r2SCAN+rVV10 on rescaled PBEsol geometries predicts that the (5 -1 1)-oriented surface of NiAl [Pm-3m] (unreconstructed, vicinal to Al-ended (100), second lowest-energy edge termination in PBEsol at midway chemical potentials, whose least coordinated atom is Al with 6 neighbours, stoichiometric) (remark: not checked against measurements) has a surface energy (chemical potentials midway between the pure elements' limits) of 2.4 J/m2.

one-shot HSE06 on r2SCAN+rVV10 orbitals and geometries gives a freestanding Hf0.5Zr0.5O2 membrane with (100) faces and 6 cation layers, derived from the monoclinic P21/c polymorph (alternating planes of hafnium and zirconium, 1 by 2 cell, pristine surfaces) (remark: not checked against measurements) a surface energy (mean of both faces) of 1.7 J/m2 and an energy relative to the bulk monoclinic (P21/c) phase of 489.7 meV per cation.

PBEsol on r2SCAN+rVV10 geometries gives a freestanding ZrO2 membrane with (-111) faces and 3 cation layers, derived from the monoclinic P21/c polymorph (unpassivated) (remark: not checked against measurements) a surface energy (mean of both faces) of 1.1 J/m2, an energy relative to the bulk monoclinic (P21/c) phase of 500.4 meV per cation and a magnitude of the difference between its faces' vacuum levels of 0.00 eV.

HSE06 on r2SCAN+rVV10 geometries gives a free-standing wurtzite (P6_3mc) GaN(0001) slab with 3 cation layers (3 each of F⁻ and H⁺ adsorbed on the positive and negative surfaces, respectively, per 2×2 cell of 35 Å²) (remark: not checked against measurements) a surface energy (mean of both faces, relative to the crystal and free HF at 0 K) of 0.2 J/m2 and an energy relative to the bulk wurtzite (P63mc) phase and free HF at 0 K of 58.0 meV per cation.

r2SCAN+rVV10 predicts that free-standing rs-AlN(110) (bulk space group Fm-3m, thickness of 3 cation layers) (unpassivated) (remark: not checked against measurements; unsure, as the film's gap is nearly or fully closed in r2SCAN+rVV10) has a surface energy (mean of both faces) of 4.1 J/m2, an energy relative to the bulk wurtzite (P63mc) phase of 2258.4 meV per cation and a magnitude of the difference between its faces' vacuum levels of 0.00 eV.

HSE06 on r2SCAN+rVV10 geometries predicts that a substrate-free HfO2 film with a thickness of 4 cation layers, cut parallel to the (010) plane of the polar Pca21 crystal (bulk P ∥ c, clean slab) (remark: not checked against measurements; it may have no barrier to the lower form; only metastable) has a surface energy (mean of both faces) of 1.9 J/m2, an energy relative to the bulk monoclinic (P21/c) phase of 857.5 meV per cation and a magnitude of the difference between its faces' vacuum levels of 0.00 eV.

r2SCAN on r2SCAN+rVV10 geometries gives free-standing Al2O3(010) (θ parent phase, C2/m, thickness of 12 cation layers) (indices defined for lattice constants 11.8, 2.9, 5.6 Å, nothing adsorbed) (remark: not checked against measurements) a surface energy (mean of both faces) of 2.1 J/m2, an energy relative to the bulk α (corundum, R-3c) phase of 397.0 meV per cation, an energy of the crystal that it was cut from relative to the bulk α (corundum, R-3c) phase of 54.6 meV per cation and a magnitude of the difference between its faces' vacuum levels of 0.14 eV.

PBEsol on r2SCAN+rVV10 geometries predicts that a free-standing (110) film of 10 cation layers cut from rock salt (Fm-3m) MgO (bare) (remark: not checked against measurements) has a surface energy (mean of both faces) of 2.4 J/m2, an energy relative to the bulk rock salt (Fm-3m) phase of 365.9 meV per cation and a magnitude of the difference between its faces' vacuum levels of 0.00 eV.

r2SCAN on r2SCAN+rVV10 geometries predicts that the 6-cation-layer rutile (P42/mnm) TiO2(100) slab in vacuum (cell: 2×2, cell area: 54 Å², H2O uptake: 8 per face per cell) (remark: the same calculation in r2SCAN+rVV10 missed its lab check) has a surface energy (mean of both faces, relative to the crystal and free H2O at 0 K) of -1.0 J/m2 and an energy change from the bare film (per H2O taken up, negative if favorable) of -0.806 eV.

RPBE//rev-vdW-DF2 predicts that a (210)-oriented CoSi2 surface [Fm-3m] (outer planes as cut: Co/Si2/Co/Si2 at depths of 0.0/0.6/1.2/1.8 Å) (remark: not checked against measurements) has a surface energy (at mid-range chemical potentials) of 2.1 J/m2.

PBEsol gives the (5 5 -2)-oriented surface of Ta [Im-3m] (off-cut from (110), not reconstructed) (remark: not checked against measurements) a surface energy of 2.9 J/m2.

LDA on rescaled PBEsol geometries predicts that a (110)-oriented Ag surface [Fm-3m] (no reconstruction) (remark: not checked against measurements) has a surface energy of 1.4 J/m2. Measurements on Ag (Fm-3m) find a mean surface energy of 1.14 J/m².

optB88-vdW//rev-vdW-DF2 gives the (20-21) surface of Pd2Si [P-62m] (outer planes as cut: Pd/Pd2Si/Si/Pd at depths of 0.0/0.1/0.4/0.5 Å) (remark: not checked against measurements) a surface energy (at mid-range chemical potentials) of 1.7 J/m2.

optB88-vdW//rev-vdW-DF2 predicts that a (100)-oriented NiSi surface [Pnma] (outer planes as cut: Si/Ni/Ni/Si at depths of 0.0/0.9/1.0/1.9 Å, axes: 5.2 × 3.4 × 5.6 Å) (remark: not checked against measurements) has a surface energy of 2.2 J/m2.

PBEsol on r2SCAN+rVV10 geometries gives a free-standing (100) film of 5 cation layers cut from body-centred tetragonal (P42/mnm) ZnO (indexed on a 5.5 × 5.5 × 3.3 Å cell, bare) (remark: not checked against measurements) a surface energy (mean of both faces) of 0.7 J/m2, an energy relative to the bulk wurtzite (P63mc) phase of 212.3 meV per cation, an energy of the crystal that it was cut from relative to the bulk wurtzite (P63mc) phase of 61.9 meV per cation and a magnitude of the difference between its faces' vacuum levels of 0.00 eV.

PBEsol predicts that a (113)-oriented TiN surface [Fm-3m] (unreconstructed vicinal with (111) terraces ending in N, next-to-lowest-energy edge termination in PBEsol with chemical potentials halfway between their limits, least coordinated site 3-coordinate Ti, 1.3 N missing per repeat compared with bulk and terraces) (remark: not checked against measurements) has a surface energy (chemical potentials midway between the pure elements' limits) of 3.0 J/m2.

LDA on rescaled PBEsol geometries predicts that a (223)-oriented NiSi2 surface (fluorite structure, unreconstructed, terrace ending in a whole Si-Ni-Si layer, vicinal to (111), lowest-energy edge termination in PBEsol at midway chemical potentials, whose least coordinated atom is Si with 5 neighbours, stoichiometric) (remark: not checked against measurements) has a surface energy of 1.5 J/m2.

RPBE//rev-vdW-DF2 predicts that a (011)-oriented Rh2Si surface [Pnma] (outer planes as cut: Rh2/Rh2/Rh2/Rh2 at depths of 0.0/0.9/1.3/2.2 Å, axes: 5.5 × 3.9 × 7.4 Å) (remark: not checked against measurements) has a surface energy (at mid-range chemical potentials) of 2.6 J/m2.

RPBE on rescaled PBEsol geometries gives the (354) surface of Ir [Fm-3m] (unreconstructed, vicinal to (111)) (remark: not checked against measurements) a surface energy of 2.4 J/m2.

r2SCAN+rVV10 predicts that a (001)-cut slab of alpha-PbO2-type SnO2 (Pbcn) with 4 cationic layers and vacuum on both sides (indices defined for lattice constants 4.7, 5.7, 5.2 Å, nothing adsorbed) (remark: not checked against measurements; it may have no barrier to the lower form; only metastable) has a surface energy (mean of both faces) of 1.9 J/m2, an energy relative to the bulk rutile (P42/mnm) phase of 844.1 meV per cation, an energy above the lowest structure found for this film of 32 meV per cation and a magnitude of the difference between its faces' vacuum levels of 0.19 eV.

LDA on r2SCAN+rVV10 geometries gives a free-standing (110) film of 8 cation layers cut from cubic (fluorite, Fm-3m) CeO2 (with 1 H2O taken up on each face per 42 Å² cell) (remark: the same calculation in r2SCAN+rVV10 missed its lab check) a surface energy (mean of both faces, relative to the crystal and free H2O at 0 K) of 0.9 J/m2 and an energy change from the bare film (per H2O taken up, negative if favorable) of -1.168 eV.